First-principles data

C15 MgZn2 was studied in DFT (PBE) (remark: doubtful: the k-mesh, or the interpolation on it, may be too coarse), where its density of states within about 0.4 eV of the Fermi energy equals 0.297 states/eV per atom. Within DFT (PBEsol), ordered Sc0.5In0.5N(11-20) surface (R-3m) (6.5-Å-thick slab) is found to have a surface formation energy of 2.10 J/m². Within r2SCAN+D3(BJ), Hf2ZrSSe5 (Cm) is found to have a mean layer spacing of 6.151 Å. A (001)-oriented surface of TiO2(B) (12.5-Å-thick slab) was studied in hybrid DFT (HSE06), where its computed band gap Eg equals 4.02 eV. In the lab, TiO2 (TiO2 (B), C2/m) shows a band gap of 3.0 eV (n-type).